Computed values

Within HSE06 on r2SCAN geometries, an O atom (bonded to 4 In; 2.43 Å from the defect) at an O vacancy (charge +2; the missing O was bonded to 3 In and 1 Zn; nearest metals In at 2.1 Å, Zn at 2.2 Å, In at 2.4 Å, In at 2.9 Å and Ga at 3.0 Å) in InGaZnO4 in the amorphous state (remark: such values missed their lab check; a learned potential made the glass) is found to have a quadrupole coupling C_Q of ¹⁷O of -2.59 MHz.